First-principles data

TiO2(001) slab [Pnma, orthorhombic], d_slab = 18.0 Å; DFT-PBEsol; conduction band minimum below the vacuum level 3.96 eV; vs lab value: TiO2 (phase not stated): electron affinity 3.9 eV